Calculations on L12 Ga<sub>3</sub>Sc (r2SCAN-relaxed structure) with r²SCAN+SOC + Boltzmann transport with a constant mean free path (remark: not checked against measurements) yield a transverse ordinary magnetoresistance Δρ/ρ<sub>0</sub> (three-axis mean, B × mean free path = 100 T·nm) of 1.2 %, a transverse ordinary magnetoresistance Δρ/ρ<sub>0</sub> (three-axis mean, B × mean free path = 1000 T·nm) of 31 %, an ordinary (orbital) longitudinal magnetoresistance averaged over three axes at a field–mean-free-path product of 100 T nm of 0.88 % and an ordinary (orbital) longitudinal magnetoresistance averaged over three axes at a field–mean-free-path product of 1000 T nm of 18 %.
Calculations on the second transition state (TS2) in the mechanism by which HCl cleaves the Ga–N bond of Ga(OH)<sub>2</sub>(H<sub>2</sub>O)-NHGa(OH)<sub>2</sub>(H<sub>2</sub>O) (a cluster representing GaN) in water (3 further explicit waters, etchant at 1 mol/L, its parts already together, a path on which the metal first binds the new group; at this point: Ga-N breaks) with ωB97M-V/SMD//B3LYP-D4 yield a Ga–N(leaving group) Wiberg bond index of 0.12, an IAO atomic charge at the Ga centre of 1.19 e and an intrinsic atomic orbital (IAO) charge of the departing nitrogen of -0.98 e.
Calculations on an In atom (with a share of the trapped electrons; neighbours O at 2.14, 2.18 and 2.31 Å; nearest metal Ga at 2.70 Å; 3.66 Å from the defect) at interstitial H (charge -1; as a hydroxyl; nearest metals In at 2.6 Å, In at 2.8 Å, Ga at 2.9 Å, Ga at 3.0 Å and Ga at 3.4 Å) in amorphous In-Ga oxide (In:Ga = 1:2) with LAK on r²SCAN geometries (remark: such values missed their lab check, which had only other elements; a learned potential made the glass; metals trap two of the electrons, and in HSE06 such forms are almost never as stable as charge +1) yield a ¹¹⁵In nuclear quadrupole coupling constant (C_Q) of -344 MHz and an electric-field-gradient (EFG) asymmetry η of 0.67.
With detailed balance with unit sticking on optB88-vdW//rev-vdW-DF2, we obtain for Zn(C2H5)(dmap) adsorbed on Cu(111) (dmap: 1-dimethylamino-2-propoxide) (remark: the same calculation in rev-vdW-DF2 missed its lab check on binding energies) a log₁₀ of the desorption rate coefficient in s⁻¹ at 200 °C of 0.5, a log₁₀ of the desorption rate coefficient in s⁻¹ at 300 °C of 3.5 and a log₁₀ of the desorption rate coefficient in s⁻¹ at 400 °C of 5.6.
With r²SCAN-D4//ωB97X-D3(BJ), we obtain for the gas-phase dissociative ionization e⁻ + Se(NMe2)2 → Se(NMe2) + NMe2⁺ + 2 e⁻ (remark: not checked against measurements; a ground state's spin is unsure; the ion is taken intact, though it has a lower isomer) a thermochemical threshold at 0 K of 10.15 eV.
Calculations on the reaction Ti(N(CH3)2)Cl* → Ti(N(CH3)2)* + Cl* on N/Ti-terminated TiN(100) with r²SCAN+rVV10//rev-vdW-DF2 (remark: this method puts whole depositions too far uphill) yield a Δ<sub>r</sub>E for separately adsorbed species of 1.46 eV.
With ωB97M-V//ωB97X-D3(BJ), we obtain for the gas-phase dissociative electron attachment e⁻ + IrCp(C2H4)(CO) → Ir(C2H4)(CO) + Cp⁻ (remark: not checked against measurements) a thermochemical threshold at 0 K of 2.30 eV.
Calculations on a shorted capacitor of wurtzite GaN (0001) between Ta-ended TaN(111) electrodes (8 cation planes thick, rock-salt TaN strained to fit the film, single domain, planes counted from the interface that the polarization points away from) with r²SCAN+rVV10 (remark: not checked against measurements; an interface reacted) yield a Fermi-level density of states of cation layer 1 of 0.030 per eV per cation, a Fermi-level density of states of cation layer 2 of 0.0027 per eV per cation, a Fermi-level density of states of cation layer 3 of 0.00061 per eV per cation, a Fermi-level density of states of cation layer 4 of 0.00029 per eV per cation, a Fermi-level density of states of cation layer 5 of 0.00096 per eV per cation and a Fermi-level density of states of cation layer 6 of 0.0047 per eV per cation.